First-principles data

crystal; space group; system; method; remark; result
Zn2Ca; P63/mmc, #194; r2SCAN-optimized geometry; r²SCAN; -; "ρ₀λ product along a (constant mean free path approximation) 15.3 ×10⁻¹⁶ Ω m²; ρλ along the c axis at constant λ 14.1 ×10⁻¹⁶ Ω m²; ρλ product (constant mean free path, from the direction-averaged conductivity) 14.9 ×10⁻¹⁶ Ω m²"
CsCl-type CaPd; Pm-3m; r2SCAN structure; HSE; -; ρλ at constant λ 15.6 ×10⁻¹⁶ Ω m²
B2 AlOs; -; -; GGA-PBEsol; not checked against measurements; ρλ at constant λ 5.51 ×10⁻¹⁶ Ω m²
ZrSi2-type LuGe2; -; r2SCAN-relaxed structure, c < a < b; GGA-PBEsol; -; "ρ₀λ product along a (constant mean free path approximation) 12.2 ×10⁻¹⁶ Ω m²; ρλ along the b axis at constant λ 22.6 ×10⁻¹⁶ Ω m²; ρλ along the c axis at constant λ 9.47 ×10⁻¹⁶ Ω m²; ρλ product (constant mean free path, from the direction-averaged conductivity) 12.9 ×10⁻¹⁶ Ω m²"
tetragonal IrTi; -; r2SCAN-optimized geometry; GGA-PBEsol; the lattice has imaginary phonons at 295 K in one or more functionals; "ρ₀λ product along a (constant mean free path approximation) 7.33 ×10⁻¹⁶ Ω m²; ρλ along the c axis at constant λ 5.13 ×10⁻¹⁶ Ω m²; ρλ product (constant mean free path, from the direction-averaged conductivity) 6.41 ×10⁻¹⁶ Ω m²"
A15 Mo3Al; Pm-3n; -; HSE; not checked against measurements; ρλ at constant λ 14.2 ×10⁻¹⁶ Ω m²
Be2Zr; P6/mmm, #191; -; GGA-PBEsol; "not checked against measurements; the lattice has imaginary phonons at 295 K in one or more functionals"; "ρ₀λ product along a (constant mean free path approximation) 12.6 ×10⁻¹⁶ Ω m²; ρλ along the c axis at constant λ 6.74 ×10⁻¹⁶ Ω m²; product of bulk resistivity and electron mean free path, averaged over current directions, with constant mean free path 9.78 ×10⁻¹⁶ Ω m²"
pyrite-type CuS2; -; r2SCAN-optimized geometry; LAK; -; ρλ at constant λ 12.9 ×10⁻¹⁶ Ω m²
Nb3PbS6; P63/mcm, #193; r2SCAN-optimized geometry; r²SCAN; -; "ρ₀λ product along a (constant mean free path approximation) 26.5 ×10⁻¹⁶ Ω m²; ρλ along the c axis at constant λ 592 ×10⁻¹⁶ Ω m²; ρλ product (constant mean free path, from the direction-averaged conductivity) 38.8 ×10⁻¹⁶ Ω m²"
Sn4Li5Na2; R-3m, #166; r2SCAN-optimized geometry; r²SCAN; -; "ρ₀λ product along a (constant mean free path approximation) 24.9 ×10⁻¹⁶ Ω m²; ρλ along the c axis at constant λ 504 ×10⁻¹⁶ Ω m²; ρλ product (constant mean free path, from the direction-averaged conductivity) 36.5 ×10⁻¹⁶ Ω m²"
Pt2Si3; P63/mmc; r2SCAN structure; HSE; -; "ρ₀λ product along a (constant mean free path approximation) 11.6 ×10⁻¹⁶ Ω m²; ρλ along the c axis at constant λ 18.5 ×10⁻¹⁶ Ω m²; ρλ product (constant mean free path, from the direction-averaged conductivity) 13.2 ×10⁻¹⁶ Ω m²"
Nb2Se3; P21/m, #11; crystal structure from r2SCAN, cell edges b, a, c in order of increasing length; r2SCAN with spin–orbit coupling; -; ρλ product (constant mean free path, from the direction-averaged conductivity) 48.1 ×10⁻¹⁶ Ω m²